| Compound | Space group | System | Functional | Remark | Surface energy γ [J m⁻²] |
|---|---|---|---|---|---|
| LuB₁₂ | Fm3̄m, #225 | (210) face | r2SCAN | - | 2.91 |
| CdAs | Pbca, #61 | (101) face | r2SCAN | perhaps lowered by a distortion | 0.52 |
| TaNb2B2 | P4/mbm | (101) surface | r2SCAN | - | 3.50 |
| HBO₂ | P1, #1 | (12̄0) face | r2SCAN | - | 0.32 |
| TeO₂ | P3₂21, #154 | (112̄0) face | r2SCAN | perhaps lowered by a distortion | 0.57 |
| Ti₂Nb₃Al | P3̄m1, #164 | (0001) face | r2SCAN | - | 2.16 |
| La₅Sn₂O₁₂ | C2/m, #12 | (112̄) face | r2SCAN | - | 0.69 |
| Mg2InSbTe2 | R3m | (11-20) surface | r²SCAN+rVV10 | - | 0.46 |
| V2Mo | I4/mmm | (103) surface | r2SCAN | - | 2.74 |
| Al₃Te₅ | Pmma, #51 | (100) face | r2SCAN | - | 0.13 |
| ordered Ba₀.₂₅Sr₁.₇₅GaNbO₆ | P4̄, #81 | (111) face | r2SCAN | - | 1.28 |
| Li4CuAgSb2 | P-4m2 | (100) surface | r²SCAN+rVV10 | - | 0.68 |
| palmierite-type Sr₃V₂O₈ | - | (011̄8) face | r2SCAN | - | 0.81 |
| Cs₂Rb₄O | I4/mmm, #139 | (103) face | r2SCAN | - | 0.08 |
| ScWB₄ | Pbam, #55 | (110) face | r2SCAN | - | 2.80 |
| TiTc₂Si | Fm3̄m, #225 | (111) face | r2SCAN | - | 2.57 |
| In₄Bi₃ | I4̄3d, #220 | (310) face | r²SCAN+rVV10 | - | 0.50 |
| YAg₂Zn₂GaTe₂O₁₂ | I4₁/acd, #142 | (112) face | r2SCAN | - | 1.10 |
| CsIn2SbAs | R-3m | (01-12) surface | r²SCAN+rVV10 | - | 0.32 |
| chalcopyrite AgInS₂ | I4̄2d, #122 | (211) face | r²SCAN+rVV10 | - | 0.68 |
| Rb₂Si₄O₉ | P6₃/m, #176 | (101̄0) face | r2SCAN | - | 1.10 |
| NF₃ | I4̄3d, #220 | (211) face | r²SCAN+rVV10 | - | 0.07 |
| SiS₂F₁₂ | R3̄, #148 | (011̄8) face | r²SCAN+rVV10 | - | 0.14 |
| CsMgBi | P2₁3, #198 | (201) face | r2SCAN | - | 0.30 |